Calculated properties

crystal; method; remark; result
amorphous Pr0.9Ti0.1O0.94N0.4–4H-SiC interface; r²SCAN with hybrid band edges; "a learned potential made the glass; this method failed a lab check: barrier for electrons; 4f levels left out"; electron barrier -0.377 eV
amorphous Mg0.6Sc0.4O1.2–1L-MoTe2 interface; r²SCAN with hybrid band edges; "a learned potential made the glass; this method failed its lab check"; "electron barrier 2.677 eV; hole barrier 1.82 eV"